Simulation summary

| compound | system | theory | remark | result |
|---|---|---|---|---|
| opening of the surface-bound cyclo[BBB] ring into an adsorbed BBB chain on the (211) face of iridium | - | optB88-vdW//rev-vdW-DF2 | not checked against measurements | surface reaction energy ΔE, each adsorbate in its own cell -0.73 eV |
| amorphous Si3N4 with 4.3 NH2 and 4.3 NH per nm² | reaction N-H* + EtI → N-C2H5* + HI (EtI = iodoethane), 1.16 nm² cell | ωB97M-V//r²SCAN+rVV10 with a CCSD(T) cluster correction | not checked against measurements; its edge-sharing tetrahedra may be unusually reactive; one patch of a glass that a learned potential made; the slab has a lower form | ΔE_rxn (separated reactants → separated products) 0.21 eV |
| the reaction MoCl5* + BH2* → MoCl4* + BH2Cl* on Mo(110) | - | optB88-vdW//rev-vdW-DF2 | this method puts whole depositions too far uphill | surface reaction energy ΔE, each adsorbate in its own cell -0.50 eV |
| CH3C(C)CHC(C)CH3* dissociation into CH3C(C)CH* and CH3CC* on Ru(0001) | - | RPBE//rev-vdW-DF2 | not checked against measurements | surface reaction energy ΔE, each adsorbate in its own cell 0.40 eV |
| the reaction cyclo[CH2CH2CHCHCH]* → CpH* + H* on Si/Ti-terminated C54-TiSi2(131) (axes a < b < c) | - | optB88-vdW//rev-vdW-DF2 | not checked against measurements | surface reaction energy ΔE, each adsorbate in its own cell 0.16 eV |
| fluorinated (110) surface of rutile TiO2 carrying 5.2 F/nm² in terminal positions and 5.2 F/nm² in bridging positions | etch step *TiF + *O + HF(g) + HF(g) → *TiF-F + *O-H + HF(g) (HF splitting its H-F bond over TiF and O, with a second HF as the proton's relay), 1.15 nm² slab cell | r²SCAN+rVV10 | not checked against measurements; other bonds change too; sensitive to the slab's thickness; the surface is metastable, as it has a lower form | E_rxn at the best site found, isolated reactants to isolated products 0.07 eV |
| amorphous SiO2 surface with 1.4 free OH/nm² | etch step (*O)3Si(OH) + HCl(g) → (*O)3SiCl + H2O(g) (HCl replacing OH), scission of the 1.62 Å bond at the Si with starting Si-O bonds of 1.62, 1.64, 1.64 and 1.66 Å, in-plane cell area 1.45 nm² | rev-vdW-DF2//r²SCAN+rVV10 | not checked against measurements; one patch of a glass that a learned potential made; one site of one small amorphous model; other bonds change too; the surface is metastable, as it has a lower form | ΔE (separated reactants → separated products) 0.11 eV; energy of reaction from infinitely separated reactants to surface-bound products prior to desorption -0.22 eV; desorption energy of the gas-phase product 0.32 eV |
| otherwise H-covered Si(110) | reaction Br* + H* → HBr(g) (recombinative desorption) at two top atoms that surface each other across a trough (Si-Br and Si-H), 1.25 nm² cell | HSE06-D3(BJ)//r²SCAN+rVV10 | not checked against measurements | reaction energy with products at infinite separation 3.24 eV; reaction energy ΔE before by-product desorption, products adsorbed 2.89 eV; desorption energy of the gaseous product 0.35 eV |
| the reaction CH3CH2CH3* → CH3CHCH3* + H* on Co/Si-terminated CoSi(100) | - | optB88-vdW//rev-vdW-DF2 | not checked against measurements | surface reaction energy ΔE, each adsorbate in its own cell 0.30 eV |
| the reaction (Cp)* → CHCHCHCHCH* on Rh(111) precovered with 3.0 I per nm² | 1.01 nm² cell | optB88-vdW//rev-vdW-DF2 | not checked against measurements | surface reaction energy ΔE, each adsorbate in its own cell 0.58 eV |
| m-HfO2(-111) surface with mixed hydroxylation, 2.3 bridging and 2.3 terminal OH per nm² | reaction O-Hf(NEtMe)3* → O-HfH(NEtMe)2* + MeN=CHMe (β-hydride elimination; following O-H* + Hf(NEtMe)4 → O-Hf(NEtMe)3* + HNEtMe; the grafted Hf is bonded to two O of the surface), in-plane supercell area 1.31 nm² | HSE06-D3(BJ)//r²SCAN+rVV10 | not checked against measurements | reaction energy with products at infinite separation 2.25 eV; reaction energy to the separated products at the best site found 1.96 eV; reaction energy ΔE before by-product desorption, products adsorbed 1.79 eV; desorption energy of the gaseous product 0.46 eV |
| elementary step HCO* → CO* + H* at the Al/Rh-terminated (110) surface of RhAl | - | r²SCAN+rVV10//rev-vdW-DF2 | not checked against measurements | surface reaction energy ΔE, each adsorbate in its own cell -1.11 eV |
| bare Cu(111) | reaction RuO4 → RuO3* + O* at a full inhibitor layer of butylphosphonic acid (bound by BuPO3H2 → PC4H10O3* + ½ H2; 5.4 per nm²), 1.48 nm² cell | optB88-vdW//r²SCAN+rVV10 | not checked against measurements; the inhibitors move aside, over an unknown barrier | energy change of reaction from isolated reactants to adsorbed products 1.44 eV |
| clean tungsten (110) surface | reaction HfCp(OMe)3 → Hf(C5H5)(OMe)2* + OMe* (HfCp(OMe)3 = (cyclopentadienyl)trimethoxohafnium) at a full inhibitor layer of bis(dimethylamino)dimethylsilane (bound by SiMe2(NMe2)2 → SiC4H12N* + C2H6N*; 1.3 per nm²), in-plane cell area 1.48 nm² | r²SCAN+rVV10 | not checked against measurements; the inhibitors move aside, over an unknown barrier | energy change of reaction from isolated reactants to adsorbed products 0.72 eV |
| reaction cyclo[CH2CH2CH2CHCHCH]* → chd* + H* on Ru/Si-terminated CsCl-type RuSi(110) | chd: 1,3-cyclohexadiene | optB88-vdW//rev-vdW-DF2 | not checked against measurements | surface reaction energy ΔE, each adsorbate in its own cell 0.05 eV |
| reaction Ti(CH3CH(CH3)O)4(NH2)* + H* → Ti(CH3CH(CH3)O)3(NH2)* + CH3CH(CH3)OH* on N/Ti-terminated TiN(100) | - | rev-vdW-DF2 | this method puts whole depositions too far uphill | surface reaction energy ΔE, each adsorbate in its own cell 0.32 eV |
| Si40C44H60 model of a-SiC:H at 42 at% H | reaction Si-Si + H2 → Si-H + H-Si of one molecule with one Si-Si bond, at one 2.29 Å bond picked for a low transition state, with the attacked Si bonded to 2 C and 2 Si, and the leaving Si to 1 H, 2 C and 1 Si at angles of 94°, 107° and 116° to the bond | r²SCAN on r²SCAN+rVV10 geometries | the same calculation in r2SCAN+rVV10 missed its lab check on reaction energies; the glass is a bond-switching model; other bonds change too | ΔE_r with respect to the isolated gas molecule and the empty glass host (exothermic if < 0) 0.14 eV |
| the reaction Ta(C2H5)Cl4* → Ta(C2H4)Cl4* + H* on Al-terminated Al3Ta(110) | - | RPBE//rev-vdW-DF2 | this method puts whole depositions too far uphill | surface reaction energy ΔE, each adsorbate in its own cell 0.54 eV |